Simulation summary

[HISS] Rh-Co-Ni-Pt compound RhCo₃Ni₂Pt₆ (space group I4/mmm, tetragonal) (remark: doubtful: the cell isn't fully relaxed): electronic density of states near the Fermi level (within about 0.4 eV) = 0.324 states/eV per atom, spin polarization near the Fermi level = -35.02 %, maximum spin magnetic moment on a single atom = 2.534 Bohr magnetons